Calculated properties

MS1 predicts that IrBiSe (P213) (+1.6% uniaxial strain along [111]) has a mh* (harmonic average over directions) of 0.338 mₑ.